crystal  case  theory  remark  oxygen K-edge absorption threshold shift ΔE relative to the same atom in the absence of the defect [eV]  O K-edge absorption centroid shift relative to the same atom without the defect [eV]
amorphous In-Ga-O with In:Ga = 2:1  O atom (neighbours In at 2.15 Å (which has 5 O), In at 2.21 Å (5 O), In at 2.22 Å (5 O), In at 2.38 Å (6 O); 2.33 Å from the defect) at an O vacancy (charge 0; the missing O was bonded to 2 In and 1 Ga; nearest metals Ga at 1.6 Å, In at 2.0 Å, In at 2.6 Å, In at 3.1 Å and In at 3.4 Å)  r2SCAN with a full core hole  such values missed their lab check; a learned potential made the glass  -0.17  -0.33
low-density non-crystalline InGaZnO4 (mass density 4.75 g/cm³)  O atom (neighbours Ga at 1.82 Å (which has 4 O), Zn at 1.95 Å (4 O), In at 2.02 Å (6 O), In at 2.61 Å (6 O); 3.82 Å from the defect) at an O vacancy (charge +2; the missing O was bonded to 1 In, 1 Ga and 1 Zn; nearest metals Zn at 2.3 Å, In at 3.3 Å, Ga at 3.3 Å and In at 3.6 Å)  r2SCAN with a full core hole  such values missed their lab check; a learned potential made the glass  0.23  0.11
amorphous In-Ga-O with In:Ga = 1:5  O atom (neighbours Ga at 1.87 Å (which has 4 O), Ga at 1.93 Å (4 O), Ga at 1.95 Å (5 O); 2.26 Å from the defect) at an O vacancy (charge 0; the missing O was bonded to 1 In and 2 Ga; nearest metals Ga at 1.6 Å, Ga at 2.1 Å, In at 2.2 Å, Ga at 3.0 Å and Ga at 3.3 Å)  r2SCAN with half a core hole  such values missed their lab check; a learned potential made the glass  -0.29  0.25